{"compound": "CdZn2Te3", "space_group": "Cc", "system": "gap: own, wavelength: 589, thickness: 500", "method": "r²SCAN with independent particles and HSEsol's gap, at long wavelengths", "long-wavelength refractive index (IPA)": 2.74, "static birefringence Δn (IPA)": 0.009}
{"compound": "LiBa2RuO6", "space_group": "Fm-3m", "method": "DFT (r2SCAN)", "G-modulus [GPa]": 47, "Young's modulus of elasticity [GPa]": 122}
{"compound": "La3GaO6", "space_group": "Cmc21", "method": "Boltzmann equation in r²SCAN", "wave-like tunneling fraction of the lattice thermal conductivity at 300 K from the Boltzmann transport equation with r2SCAN [%]": 11.48, "ratio of maximum to minimum directional lattice thermal conductivity at 300 K from the Boltzmann transport equation with the r2SCAN functional": 1.65, "lowest principal lattice thermal conductivity at 300 K from the phonon Boltzmann equation with r2SCAN force constants [W/m·K]": 2.54, "mean phonon Γ/ω at 300 K (r2SCAN BTE) [%]": 2.58, "average κ_L (r2SCAN, 300 K) [W/m·K]": 3.23}
{"compound": "SmNbB4", "space_group": "Cmmm", "method": "DFT (r2SCAN)", "theoretical density [g cm⁻³]": 6.97, "decomposition energy (negative if stable) [meV atom⁻¹]": 96, "DOS at the Fermi level [per eV per atom]": 0.15}
{"compound": "defect chalcopyrite CdIn2Se4", "space_group": "I-4", "method": "PBEsol, with HSE06's band energies", "relative contribution of acoustic modes to the resistivity of holes, to the nearest 5% [%]": 5, "hole transport relaxation time τ_h [fs]": 23, "mobility of holes in the c direction for tetragonal, trigonal or hexagonal symmetry [cm2/V·s]": 39, "μ_p along the axis of maximum hole mobility, from full matrix elements [cm2/V·s]": 59, "magnitude of the thermoelectric power α for hole doping of 10¹⁸ cm⁻³ within that model [uV/K]": 430, "density of states effective mass m*_d of holes from HSE06 bands [mₑ]": 0.61}
{"compound": "Ca3Sn2O7", "space_group": "Cmc21", "system": "(010) slab", "method": "DFT (r2SCAN)", "γ_surf [J m⁻²]": 1.3}
{"compound": "Sr3Al3N5", "space_group": "P-1", "method": "DFT (r2SCAN)", "lattice thermal conductivity κ_a at 300 K from r2SCAN BTE calculations [W/m·K]": 5.51, "lattice thermal cond. κ_latt ∥ b (T = 300 K, r2SCAN, Boltzmann eq.) [W/m·K]": 5.12, "lattice thermal conductivity along the c axis at 300 K (BTE, r2SCAN) [W/m·K]": 5.98, "mean free path above which phonons carry half of the heat at 300 K (Boltzmann transport, r²SCAN) [nm]": 90.0, "κ_L (avg., isotopically pure, 300 K, r2SCAN-BTE) [W/m·K]": 5.40, "four-phonon scattering fraction for heat-carrying modes at 300 K from the Boltzmann transport equation with r2SCAN [%]": 6.0}
{"compound": "Fe5Co4", "space_group": "I4/mmm", "system": "(110) surface", "method": "DFT (r2SCAN)", "vacuum work function [eV]": 4.9}
{"compound": "Cu2MgGeSe4", "space_group": "I-4", "method": "DD-RSH-CAM with spin-orbit coupling", "calculated energy gap [eV]": 1.6}
{"compound": "Ba2ZnAs2", "space_group": "Ibam", "system": "bands: hse06, direction: fastest, kelvin: 300, field: 100, length: 50, screening: 0.022", "method": "ensemble Monte Carlo (on r²SCAN's valleys corrected by HSE06, with an input set by hand)", "remark": "with an input chosen by hand", "electron drift mobility in the field direction from Monte Carlo simulation [cm2/V·s]": 110}
{"compound": "sulvanite-type copper vanadium telluride", "space_group": "P-43m", "system": "(211) slab", "method": "r²SCAN+rVV10", "remark": "may be polar", "γ_surf [J m⁻²]": 0.7}
{"compound": "simmonsite (Na2LiAlF6)", "method": "hybrid DFT (HSE06)", "calculated direct band gap [eV]": 10.05}